First-principles data

rigid-ion Morse (force field) gives Sr2ZrSnO6 [P4/mmm] a volume of 13.9 Å³ per atom. PBE+D3(BJ) predicts that CdPTe3 [C2/m] (-4.5% biaxial strain in the (001) plane) has a volume of 28.0 Å³ per atom.